r²SCAN+rVV10 predicts that Ca2Mg2Zn4As2Te3Se2 (R3m, no. 160) has a bulk modulus B of 44 GPa.
r²SCAN+rVV10 predicts that PdSeS (P212121, no. 19) has a bulk modulus B of 49 GPa.